Computed values

Q: What does DFT-PBEsol give for Mo2AlRh (I4/mmm) (remark: doubtful: the cell is unstable against strain in DFT)?
A: The stiffness matrix element C11 is 271.6 GPa, the stiffness matrix element C12 is 315.1 GPa, the stiffness matrix element C13 is 149.2 GPa, the stiffness matrix element C33 is 376.6 GPa and the stiffness matrix element C44 is 120.2 GPa.

Task: estimate the DFT (LDA) result for rhombohedral CuMn₂SnO₆ (R3).
Answer: density of states within about 0.2 eV of the Fermi energy 0.417 states/eV per atom, DOS spin polarization near EF 90.01 % and largest single-site spin moment (m_max) 3.537 μ_B

Task: estimate the DFT-r2SCAN result for monoclinic RbPbSbBr₄Cl₂ (C2).
Answer: E_f -1.29 eV atom⁻¹

Q: What does DFT-HSE06 give for Sn3GeO8 (P-4m2)?
A: The calculated energy band gap is 2.82 eV.

Task: estimate the DFT-r2SCAN result for orthorhombic RhGaS (Pmn2₁) (+1% uniaxial strain along [010]).
Answer: atomic volume 16.3 A^3/atom

Q: What does HISS give for cubic MnGa (Pm3̄m) (remark: doubtful; without LO-TO splitting)?
A: The highest-frequency Γ mode without LO–TO splitting is 174 1/cm.

Task: estimate the DFT-HSE06 result for RbLiZnF6 (P312) (+0.75% uniaxial strain along [0001]).
Answer: density of states within about 0.2 eV of the Fermi energy 0.852 states/eV per atom

Task: estimate the GW (G₀W₀@HSE06) result for rhombohedral Li₂TlAsBr₆ (R3̄).
Answer: calculated min. direct gap 4.112 eV

Q: What does DFT-PBEsol give for MgCd2ZnSe4 (Amm2) (remark: doubtful)?
A: The average electronic part of the relative permittivity is 6.884, the lattice thermal conductivity (κxx + κyy + κzz)/3 at 300 K is 5.580 W/(m K), the mean phonon thermal conductivity κph at 300 K, excluding phonon-isotope scattering is 5.699 W/(m K) and the orientationally averaged refractive index in the long-wavelength limit is 2.624.

Task: estimate the DFT-PBEsol result for WCrMo (Fmm2).
Answer: density of states within about 0.4 eV of the Fermi energy 0.681 states/eV per atom, highest Gamma-point phonon wavenumber of the calculated cell 305.2 1/cm and mixing energy relative to WCr₂ and WMo₂ in the I4/mmm structure 36.48 meV/atom

Task: estimate the SCAN result for cubic Mg₄ScAg₃ (Im3̄m) (remark: doubtful: it includes the strain energy of another functional's geometry).
Answer: E_f -0.11 eV atom⁻¹

Task: estimate the DFT-PBEsol result for orthorhombic In₄AlP₄Sb (Imm2) (+1.5% uniaxial strain along [010]).
Answer: lowest zone-center optical phonon frequency (negative if imaginary) 35.13 1/cm

Q: What does EV93 give for Sb4SSe3Te2 (R3m)?
A: The conduction-band effective mass is 0.22 m₀.

Q: What does BLYP give for trigonal In₂AlNSb₂ (P3m1)?
A: The density of states within about 0.2 eV of the Fermi energy is 0.198 states/eV per atom.

Task: estimate the HSE06+SOC result for rhombohedral FrOsF₆ (R3̄m).
Answer: calculated energy band gap 3.30 eV

Q: What does DFT-r2SCAN give for hexagonal Mn₃Ge (-2.25% uniaxial strain along [0001])?
A: The atomic volume is 13.9 A^3/atom.